DFT results

compound & system & functional & remark & result \\
\hline
vacuum-separated ZrO2 (112) slab containing 8 cation planes and constructed from the tetragonal structure (space group P42/nmc) & 3.6 × 3.6 × 5.2 Å cell setting, surface peroxide formed by adding 1 O per face per 37 Å² cell & PBEsol on r²SCAN+rVV10 geometries & not checked against measurements & surface energy σ (mean of both faces, relative to the crystal and free O2 at 0 K) 1.34 J/m2; energy with respect to the bulk monoclinic (P21/c) phase and isolated O2 at 0 K 466.5 meV per cation; polymorph energy of the bulk from which the slab was cut, measured from the monoclinic (P21/c) bulk 78.7 meV per cation; adsorption energy per O atom as peroxide, relative to the bare film and O2 (negative if favorable) -0.568 eV; absolute value of the vacuum-level discontinuity across the film 0.00 eV \\
unsupported (011) nanosheet comprising 8 cationic layers of m-Hf0.5Zr0.5O2 (P21/c) & layer-by-layer Hf/Zr alternation, 3 O per surface exchanged for F (2 F per O) in a 38 Å² cell & r²SCAN+rVV10 & not checked against measurements & surface energy σ (mean of both faces, relative to the crystal and free HF and H2O at 0 K) -0.76 J/m2; excess energy over the bulk monoclinic (P21/c) polymorph and free HF and H2O molecules at 0 K -222.0 meV per cation; formation energy of the F-substituted slab from the clean slab and HF with loss of H2O, per O replaced by 2 F (negative if favourable) -2.069 eV; absolute value of the vacuum-level discontinuity across the film 0.06 eV; ionization energy shift with respect to the bare film (referenced to the bulk band edge, average of both faces) 3.33 eV \\
substrate-free HfO2 film 12 cation layers thick, cut parallel to the (201) plane of the antipolar Pbca crystal & bare slab, Miller indices for a 10.0 × 5.2 × 5.0 Å cell & r²SCAN+rVV10 & not checked against measurements & surface energy σ (mean of both faces) 1.99 J/m2; relative energy ΔE referenced to monoclinic P21/c bulk 406.2 meV per cation; polymorph energy of the bulk from which the slab was cut, measured from the monoclinic (P21/c) bulk 24.0 meV per cation; absolute value of the vacuum-level discontinuity across the film 0.00 eV \\